NO adlayer on the Rh(100) surface, A = 1.16 nm²
functional: rev-vdW-DF2
work function Φ at 12.0 nm⁻²: 6.17 eV
average QTAIM (Bader) charge per adsorbate at 12.0 nm⁻²: -0.33 e
work function Φ at 13.8 nm⁻²: 6.03 eV
average QTAIM (Bader) charge per adsorbate at 13.8 nm⁻²: -0.31 e

HfN (Fm-3m), freestanding 0.9 nm (100) film, 4-layer slab
functional: RPBE on rescaled r²SCAN geometries
remark: this method missed its lab check on elements' work functions
electron work function: 2.17 eV

adlayer of EtCp on Al-terminated NiAl(100), A = 1.0 nm²
functional: rev-vdW-DF2
remark: at best metastable in rev-vdW-DF2; a forced packing, past saturation
work function Φ at 5.0 nm⁻²: 3.41 eV
average QTAIM (Bader) charge per adsorbate at 5.0 nm⁻²: -1.04 e

TaAs (I41md), free-standing 1.86 nm diameter [100] nanowire, 54 atoms per repeat, as Ta27As27
functional: PBEsol on rescaled r²SCAN geometries
remark: this method missed its lab check on elements' work functions; partly reconstructed from the ideal cut
electron work function: 4.24 eV

CH3C adlayer on the Ir(100) surface, A = 1.19 nm²
functional: rev-vdW-DF2
work function Φ at 10.1 nm⁻²: 3.17 eV
average QTAIM (Bader) charge per adsorbate at 10.1 nm⁻²: -0.32 e

NiSi (Pnma), free-standing 1.11 nm thick (001) film, 16 atomic layers, both faces Si-terminated and cut 0.59 Å above the next Ni layer, with 5.9 F atoms/nm² adsorbed in an ordered layer on the top face
functional: PBEsol on rescaled r²SCAN geometries
remark: this method missed its lab check on elements' work functions
mean work function φ (upper and lower surfaces): 5.11 eV

initially clean Nb(110) after adsorption of 6.5 H atoms per nm², cell area 0.92 nm²
functional: RPBE//r²SCAN+rVV10
remark: r2SCAN+rVV10 missed its lab check on level shifts
E_vac − EF: 4.27 eV
change in surface work function compared with the surface before modification: -0.12 eV

bare Pd(100), 1.21 nm² cell
functional: rev-vdW-DF2//r²SCAN+rVV10
remark: its electronic state is in doubt; r2SCAN+rVV10's magnetism here may be an artefact
E_vac − EF: 5.39 eV